[hybrid DFT (HSE06)] CaMg(AsO4)F (C2/c), As vacancy (remark: further charges may be stable): trap level E_t − E_v (-1/-3) = 4.27 eV, trap depth E_c − E_t (-1/-3) = 2.05 eV, trap level E_t − E_v (-3/-5) = 5.53 eV, trap depth E_c − E_t (-3/-5) = 0.78 eV
[hybrid DFT (HSE06)] pirquitasite (silver zinc tin sulfide) (I-4, no. 82), Al incorporated on the Zn sublattice (Al_{Zn}): trap level E_t − E_v (+1/0) = 1.61 eV, trap depth E_c − E_t (+1/0) = 0.03 eV
[hybrid DFT (HSE06)] ZrSiO4 (I41/amd), F on O's site next to La on Zr's site (remark: F_O–La_Zr(-2) has rearranged away from the named sites; the host may rearrange around F_O–La_Zr(-2)): trap level E_t − E_v (0/-2) = 5.70 eV, trap depth E_c − E_t (0/-2) = 0.75 eV
[hybrid DFT (HSE06)] monoclinic hafnium oxide, N–H complex (N_{i}–H_{i}) (remark: H_i–N_i can rearrange into a lower defect): trap level E_t − E_v (+4/+3) = 0.73 eV, trap depth E_c − E_t (+4/+3) = 4.95 eV, trap level E_t − E_v (+3/+2) = 1.79 eV, trap depth E_c − E_t (+3/+2) = 3.90 eV, trap level E_t − E_v (+2/0) = 2.07 eV, trap depth E_c − E_t (+2/0) = 3.61 eV
[r2SCAN with HSE06 band edges] Cu2HgSiTe2S2 (C2, no. 5), H interstitial (H_{i}): trap level E_t − E_v (+1/-1) = 0.85 eV, trap depth E_c − E_t (+1/-1) = 0.16 eV
[hybrid DFT (HSE06)] wurtzite BP (P63mc), interstitial Li: trap level E_t − E_v (+1/0) = 1.65 eV, trap depth E_c − E_t (+1/0) = 0.06 eV
[PBE0] cassiterite (tin dioxide), Ta–Ga complex (Ta_{Sn}–Ga_{Sn}): trap level E_t − E_v (+1/0) = 0.73 eV
[hybrid DFT (HSE06)] wurtzite-derived Mg2SbN3 (Cmc2_1, no. 36), Si incorporated on the Sb sublattice (Si_{Sb}): trap level E_t − E_v (0/-1) = 1.03 eV, trap depth E_c − E_t (0/-1) = 1.67 eV
[r2SCAN+rVV10 with HSE06 band edges] Ba6Te3SeS2 (C2/m, no. 12), N incorporated on the Se sublattice (N_{Se}): trap level E_t − E_v (+1/0) = 0.30 eV, trap depth E_c − E_t (+1/0) = 2.05 eV, trap level E_t − E_v (0/-1) = 1.31 eV, trap depth E_c − E_t (0/-1) = 1.04 eV
[r2SCAN with HSE06 band edges] ordered ZnGe0.5Si0.5N2 (I-4, no. 82), P incorporated on the Si sublattice (P_{Si}): trap level E_t − E_v (+1/0) = 3.96 eV, trap depth E_c − E_t (+1/0) = 0.04 eV
[hybrid DFT (HSE06)] monoclinic gallium oxide, Li–Hf complex (Li_{Ga}–Hf_{Ga}): trap level E_t − E_v (+2/+1) = 0.66 eV, trap depth E_c − E_t (+2/+1) = 3.52 eV, trap level E_t − E_v (+1/0) = 0.85 eV, trap depth E_c − E_t (+1/0) = 3.33 eV, trap level E_t − E_v (0/-1) = 1.15 eV, trap depth E_c − E_t (0/-1) = 3.03 eV
[hybrid DFT (HSE06)] SrGe2P2 (P4_2mc, no. 105), Sr vacancy defect (Vac_{Sr}), Wyck. 2a, frac. coords. 0 0 0: trap level E_t − E_v (0/-1) = 0.01 eV, trap depth E_c − E_t (0/-1) = 1.11 eV, trap level E_t − E_v (-1/-2) = 0.05 eV, trap depth E_c − E_t (-1/-2) = 1.07 eV